- Hf2Se3 in P21/m, (010) surface, 11.0 Å film: r2SCAN meta-GGA (remark: doubtful: the gap is so narrow that the bands may be crossed or inverted) theoretical band gap 0.11 eV
- Ir8 S3 Te9 in P1: TPSSh theoretical band gap 0.36 eV
- CdZnS2 (cadmium zinc sulfide) in Pmc21, (1 1 0) surface plane, 3.4-Å-thick slab: HISS theoretical band gap 3.84 eV
- Co2GaAl intermetallic, thin film exposing the (110) face, thickness ~8 Å, In replacing the outermost Al atoms: HSEsol theoretical band gap 0.00 eV
- LaZn2In intermetallic in Pmma, (0 0 1) surface plane, 23.0-Å-thick slab: HSE06 hybrid DFT theoretical band gap 0.00 eV
- Ta3IrRh2 intermetallic in P4/mmm: HISS theoretical band gap 0.00 eV
- Hf2InAl intermetallic in P4/mmm: DFT (PBEsol) theoretical band gap 0.00 eV
- Bi2 I1 In1 S4 (0 1 0) surface in C2/m, 9.8-Å-thick slab: HSE06 hybrid DFT theoretical band gap 2.33 eV
- HfSTe in P3m1, sheet, 1 layer: DFT-LDA theoretical band gap 0.00 eV
- GdCuO3 (gadolinium copper oxide) in Pnma: HSE06 hybrid DFT theoretical band gap 1.52 eV
- In2 Sb1 Se1 (1 1 0) surface in P4/mmm, 11.9-Å-thick slab: HSE06 hybrid DFT theoretical band gap 0.00 eV
- Ca2BiF (calcium bismuth fluoride) in P21/c: HSE06 hybrid DFT theoretical band gap 1.47 eV
- Ti6C2N in P42/mnm, (100) surface, 7.4 Å film: HSE06 hybrid DFT theoretical band gap 0.00 eV
- IrIn5 intermetallic in I4/mcm, (1 0 0) surface plane, 3.5-Å-thick slab: BEEF-vdW theoretical band gap 0.00 eV
- Hf2Zr2SnS10 (hafnium zirconium tin sulfide) in C2/m, 2D sheet, 2-layer: HSE06+D3(BJ) theoretical band gap 1.75 eV
- Cl2 H2 Mg1 O1 (0 0 1) surface in Pnma, 5.6-Å-thick slab: r2SCAN meta-GGA theoretical band gap 4.81 eV